HSE06 run on SrTa2O6(11-20) slab (P-31m, No. 162), 7.9-Å-thick slab finished: ionization potential = 8.5 eV